## TlUO<sub>3</sub>Cl [#11]
r2SCAN+rVV10 results
splitting of the top two valence bands: 0.32 eV

## NaBe<sub>2</sub>F<sub>5</sub> [#5]
r²SCAN results
splitting of the top two valence bands: 0.38 eV